Computed values

When a surface Zr atom (bonded to 6 O, and to N of the adsorbate; 0.9 Å below the adsorbate-free surface's top heavy atom; one of 2 alike) beside intact adsorbed Hf(NMe2)4 on clean monoclinic ZrO2(-111) surface (coverage 0.75 × 10¹⁴ cm⁻²) is calculated with PBEsol ΔSCF on r2SCAN+rVV10 geometries (remark: its lab check passed, but had no case like this; less sure for a transition metal in a compound), the ΔBE(Zr 3d5/2) vs. the substrate peak is -0.29 eV.

We ran HSE06 ΔSCF on r2SCAN+rVV10 geometries on a Zr atom (bonded to 4 N, and to O of the surface) of intact adsorbed Zr(NMe2)4 on silicon (100) surface (2×1) whose dimers each carry one hydrogen atom and one OH group, with all the groups on the same side of the row (coverage 0.85 × 10¹⁴ cm⁻²) (remark: not checked against measurements; at best metastable, as a reacted form is lower; less sure for a transition metal in a compound) and found that its core-level Zr 3d5/2 binding-energy shift (relative to Zr bonded to 4 N in gaseous Zr(NMe2)4) is -0.51 eV.

When a Zr atom (in C9H17N2Zr; bonded to 2 N and 5 C, and to 2 O of the surface) of the adsorbed product of the step O-H* + ZrCp(NMe2)3 → O-Zr(C5H5)(NMe2)2* + HNMe2 on hydroxylated hexagonal La2O3(0001) with a surface OH concentration of 10.0 × 10¹⁴ cm⁻² (coverage 0.83 × 10¹⁴ cm⁻²) is calculated with r2SCAN ΔSCF on r2SCAN+rVV10 geometries (remark: not checked against measurements; one of several forms of this termination; the surface is metastable, as it has a lower form; the product may have lower forms; a little less sure, as it converged slowly; less sure for a transition metal in a compound), the core-level Zr 3d5/2 binding-energy shift (relative to Zr bonded to 3 N and 5 C in gaseous ZrCp(NMe2)3) is -0.97 eV and the final-state (screening) part of the Zr 3d5/2 shift (relative to Zr bonded to 3 N and 5 C in gaseous ZrCp(NMe2)3) is -0.73 eV.

When a Zr atom (in C4H12N2Zr; bonded to 2 N, and to 3 O of the surface) of the adsorbed product of the step O-H* + O-Zr(NMe2)3* → (O)2Zr(NMe2)2* + HNMe2 (earlier: Zr(NMe2)4 binds at O-H and loses NMe2 as HNMe2) on hydroxyl-covered (0001) face of alpha-Al2O3 bearing 15.3 bridged OH groups per square nanometre (coverage 0.73 × 10¹⁴ cm⁻²) is calculated with PBEsol ΔSCF on r2SCAN+rVV10 geometries (remark: not checked against measurements; the product may have lower forms; less sure for a transition metal in a compound), the core-level Zr 3d5/2 binding-energy shift (relative to Zr bonded to 4 N in gaseous Zr(NMe2)4) is -0.35 eV.

When a Zr atom (in a molecule with no bond to the surface; bonded to 3 N and 5 C) of intact adsorbed ZrCp(NMe2)3 on amorphous SiO2 with 4.1 Si-CH3 per nm² (coverage 0.69 per nm²) is calculated with HSE06 ΔSCF on r2SCAN+rVV10 geometries (remark: not checked against measurements; one small patch, and a learned potential made the glass; less sure for a transition metal in a compound), the core-level Zr 3d5/2 binding-energy shift (relative to Zr bonded to 3 N and 5 C in gaseous ZrCp(NMe2)3) is -0.66 eV.

When a Zr atom (in C8H25N4Zr; bonded to 4 N, and to 2 O of the surface) of reacted Zr(NMe2)4 (turned into C8H25N4Zr (with H from the slab, on Hf and O)) on a-HfO2 functionalized with OH at 6.7 groups/nm² (coverage 0.84 × 10¹⁴ cm⁻²) is calculated with HSE06 ΔSCF on r2SCAN+rVV10 geometries (remark: not checked against measurements; one small patch, and a learned potential made the glass; other products may be lower; less sure for a transition metal in a compound), the core-level Zr 3d5/2 binding-energy shift (relative to Zr bonded to 4 N in gaseous Zr(NMe2)4) is 0.69 eV.

We ran r2SCAN ΔSCF on r2SCAN+rVV10 geometries on a Zr atom (in C7H13N2Zr; bonded to 2 N and 5 C, and to N of the surface) of the adsorbed product of the step N-Zr(C5H5)(NMe2)2* + NH3 → N-Zr(C5H5)(NH2)(NMe2)* + HNMe2 (earlier: ZrCp(NMe2)3 binds at N-H and loses NMe2 as HNMe2) on β-Si3N4 (0001) with surface densities of 6.0 nm⁻² for NH2 and 6.0 nm⁻² for NH (coverage 0.67 × 10¹⁴ cm⁻²) (remark: not checked against measurements; the product may have lower forms; less sure for a transition metal in a compound) and found that its core-level Zr 3d5/2 binding-energy shift (relative to Zr bonded to 3 N and 5 C in gaseous ZrCp(NMe2)3) is -0.86 eV, its initial-state part of the Zr 3d5/2 shift (relative to Zr bonded to 3 N and 5 C in gaseous ZrCp(NMe2)3) is -0.19 eV and its final-state (screening) part of the Zr 3d5/2 shift (relative to Zr bonded to 3 N and 5 C in gaseous ZrCp(NMe2)3) is -0.67 eV.

We ran RPBE ΔSCF on r2SCAN+rVV10 geometries on a Zr atom (bonded to 3 N and 5 C, and to 2 O of the surface) of intact adsorbed ZrCp(NMe2)3 on Mo(110) slab with a p(2×1) array of O adatoms in threefold-coordinated hollows (½ monolayer) (coverage 0.89 × 10¹⁴ cm⁻²) (remark: not checked against measurements; at best metastable, as a reacted form is lower; less sure for a transition metal in a compound) and found that its core-level Zr 3d5/2 binding-energy shift (relative to Zr bonded to 3 N and 5 C in gaseous ZrCp(NMe2)3, after adding the adsorbate-free surface's work function) is 0.49 eV.